formula; space group; functional; maximum local spin moment [Bohr magnetons]
Cs2VFeF8; P2/c; PBE+U; 4.430